{"formula": "hexagonal ordered W0.75Mo0.25Se2", "sg": "No. 187", "case": "Ge at the Se position", "xc": "the study of a defect (r2SCAN+rVV10, along one configuration coordinate)", "width of the defect's emission band at half its height, at 300 K [eV]": 0.27, "defect's Huang-Rhys factor": 11.4}
{"formula": "triclinic Hf15TaO32", "sg": "No. 1", "xc": "r2SCAN0", "volume [Å³/atom]": 11}